First-principles data

## SrZn2N2 (strontium zinc nitride) (space group No. 10), (110) surface, 10.2 Å thick
PBEsol results
VBM depth below vacuum: 3.3 eV

## AlAs (aluminum arsenide), thin (110)-oriented layer, thickness ~12 Å, Sb replacing the outermost As atoms
r2SCAN results
VBM depth below vacuum: 5.0 eV

## Zn3SeTe2 (space group P3m1), (11-20) surface, 6.3 Å film
HSE06@PBE results
VBM depth below vacuum: 5.9 eV

## (11-20)-oriented In5P3As2 surface (space group No. 160), 6.3 Å thick
PBEsol results
VBM depth below vacuum: 5.1 eV

## HfVO4 (hafnium vanadium oxide) (space group No. 65), (100) surface, 6.5 Å thick
PBE results
VBM depth below vacuum: 6.4 eV

## CdAs (cadmium arsenide) (space group No. 61), (001) surface, 12.2 Å thick
PBE+D3(BJ) results
VBM depth below vacuum: 4.5 eV

## (010)-oriented Ge3Si2C surface (space group No. 8), 3.6 Å thick
r2SCAN results
VBM depth below vacuum: 5.1 eV

## Sc2Ge2S5, 2D form
PBE results
VBM depth below vacuum: 6.1 eV

## CdZnTe2 (cadmium zinc telluride) (space group No. 160), (11-20) surface, 9.0 Å thick
PW91 results
VBM depth below vacuum: 5.3 eV

## beta-GaAlO3 (space group C2/m), (100) surface, 11.8 Å film
PBE results
VBM depth below vacuum: 6.8 eV

## PtS2 (platinum sulfide) (space group No. 164), 2D form, 2-layer-thick film
HSE06 results
VBM depth below vacuum: 6.1 eV

## Ba2TiO4 (barium titanium oxide) (space group No. 139), (001) surface, 20.2 Å thick
r2SCAN results
VBM depth below vacuum: 3.3 eV

## Al3GaN4 (aluminum gallium nitride), 2D form
PBEsol results
VBM depth below vacuum: 5.4 eV

## In5GaSe6 (space group Cm), sheet, 1 layer
PBE+D3(BJ) results
remark: doubtful
VBM depth below vacuum: 6.0 eV

## GaAlAs2 (space group Cm), (010) surface, 6.0 Å film
r2SCAN results
VBM depth below vacuum: 5.7 eV

## (11-20)-oriented GaBP2 surface (space group No. 156), 7.0 Å thick
PBEsol results
VBM depth below vacuum: 5.2 eV

## InAl2P3 (indium aluminum phosphide) (space group No. 156), (11-20) surface, 4.0 Å thick
PBE results
VBM depth below vacuum: 5.9 eV

## (100)-oriented FeAsS surface (space group No. 14), 15.6 Å thick
PBEsol results
remark: doubtful
VBM depth below vacuum: 4.8 eV

## PdPtTe4O10 (space group P-1), sheet, 1 layer
HSE06 results
VBM depth below vacuum: 5.1 eV

## BeZnO2 (space group P3m1), (11-20) surface, 7.4 Å film
PW91 results
VBM depth below vacuum: 6.0 eV

## (100)-oriented orthorhombic BaH2 surface, 13.3 Å thick
vdW-DF-cx results
VBM depth below vacuum: 4.5 eV

## (001)-oriented β-ZnP2 surface (space group No. 14), 11.2 Å thick
PBE results
VBM depth below vacuum: 5.1 eV

## zinc-blende CdTe (space group F-43m), (110) surface, 4.6 Å film
HSE06@PBE results
VBM depth below vacuum: 5.8 eV
observed: ionisation energy = 5.78 eV ((110) face, photothreshold)

## (10-11)-oriented β-quartz BeF2 surface, 13.3 Å thick
SCAN results
VBM depth below vacuum: 9.3 eV

## WSTe (space group No. 160), 2D form, 2-layer-thick film
HSEsol results
remark: doubtful
VBM depth below vacuum: 6.1 eV

## rhombohedral CrBr3, 2D form, 3-layer-thick film
rev-vdW-DF2 results
VBM depth below vacuum: 6.3 eV

## (100)-oriented GeSi3 surface (space group No. 5), d_slab = 6.7 Å, hydrogen termination
r2SCAN results
VBM depth below vacuum: 4.5 eV

## MgTiO3, neutral Mg-on-Ti antisite in a sheet, 30-atom cell
HSE06 results
remark: doubtful
VBM depth below vacuum: 4.9 eV

## chalcopyrite LiInTe2 (space group I-42d), (110) surface, 6.9 Å film
HSE06@PBE results
VBM depth below vacuum: 6.0 eV

## BiSbSeTe2 (space group No. 11), 2D form, 3-layer-thick film
PBE+D3(BJ) results
VBM depth below vacuum: 4.9 eV

## (100)-oriented Li2KPS4 surface (space group No. 121), 16.3 Å thick
HSE06@PBE results
VBM depth below vacuum: 6.5 eV

## (100)-oriented Al3B2P5 surface (space group No. 44), 7.2 Å thick
PBE results
VBM depth below vacuum: 5.5 eV